Computed values

When CuPt-ordered In2PAs in R3m is calculated with GFN1-xTB (tight binding), the relative energy taking the P3m1 atomic ordering with 17% unlike-species pairs as zero is -6.371 meV/atom.
We ran RPBE on Ga2AlAs3 in P63mc (remark: doubtful: it includes the strain energy of another functional's geometry) and found that its relative energy taking the P3m1 atomic ordering with 17% unlike-species pairs as zero is 0.636 meV/atom.
When trigonal ordered Ga₀.₅Al₀.₅N in P3m1, No. 156 (P3m1 ordering, 33% unlike pairs) is calculated with r2SCAN meta-GGA (remark: doubtful: it includes the strain energy of another functional's geometry), the relative energy taking the P3m1 atomic ordering with 17% unlike-species pairs as zero is 0.498 meV/atom.
When trigonal gallium aluminum nitride Ga₂AlN₃ in P3m1, No. 156 (P3m1 ordering, 33% unlike pairs) is calculated with DFT (PBE), the relative energy taking the P3m1 atomic ordering with 17% unlike-species pairs as zero is 0.834 meV/atom.
When rhombohedral ordered Sn₀.₂₅Si₀.₂₅Ge₀.₅ in R3m, No. 160 is calculated with DFT (PBE), the relative energy taking the P3m1 atomic ordering with 17% unlike-species pairs as zero is 1.235 meV/atom.
We ran r2SCAN meta-GGA on trigonal gallium aluminum nitride GaAl₂N₃ in P3m1, No. 156 (P3m1 ordering, 33% unlike pairs) (remark: doubtful: it includes the strain energy of another functional's geometry) and found that its relative energy taking the P3m1 atomic ordering with 17% unlike-species pairs as zero is 0.459 meV/atom.
When trigonal magnesium zinc oxide Mg₂ZnO₃ in P3m1, No. 156 (P3m1 ordering, 33% unlike pairs) is calculated with BLYP (remark: doubtful: it includes the strain energy of another functional's geometry), the relative energy taking the P3m1 atomic ordering with 17% unlike-species pairs as zero is -3.070 meV/atom.
We ran HSE06 hybrid DFT on MgZnO2 in P3m1 (P3m1 order with 50% unlike pairs) (remark: doubtful: it includes the strain energy of another functional's geometry) and found that its relative energy taking the P3m1 atomic ordering with 17% unlike-species pairs as zero is -4.623 meV/atom.
We ran DFT-LDA on hexagonal ordered InSe₀.₇₅S₀.₂₅ in P-6m2, No. 187 and found that its relative energy taking the P3m1 atomic ordering with 17% unlike-species pairs as zero is -0.462 meV/atom.
When hexagonal ordered GaSe₀.₇₅S₀.₂₅ in P-6m2, No. 187 is calculated with DFT-LDA (remark: doubtful: it includes the strain energy of another functional's geometry), the relative energy taking the P3m1 atomic ordering with 17% unlike-species pairs as zero is 0.148 meV/atom.
When trigonal ordered AlAs₀.₅P₀.₅ in P3m1, No. 156 (P3m1 ordering, 33% unlike pairs) is calculated with DFT (PBE) (remark: doubtful: it includes the strain energy of another functional's geometry), the relative energy taking the P3m1 atomic ordering with 17% unlike-species pairs as zero is 0.036 meV/atom.
When Ga2PAs in P3m1 (P3m1 order with 33% unlike pairs) is calculated with DFT (PBEsol), the relative energy taking the P3m1 atomic ordering with 17% unlike-species pairs as zero is 0.083 meV/atom.